## Rb2Zn3S4 in Ibam, Te substituting for S, 1 in 16
HSE06 hybrid DFT results
unit-cell edge length a: 5.847 Å
b lattice parameter: 11.25 Å
c-axis length: 13.78 Å
average distance from the impurity site to the 3 nearest atoms: 2.658 Å
ΔV_atom/V_atom: 2.528 %

## Sc2SbSe in Pmmn
r2SCAN meta-GGA results
unit-cell edge length a: 4.022 Å
b lattice parameter: 6.666 Å
c-axis length: 7.007 Å
density: 5.139 g/cm3
mean nearest-neighbour (NN) spacing: 2.821 Å
separation of the closest pair of atoms: 2.793 Å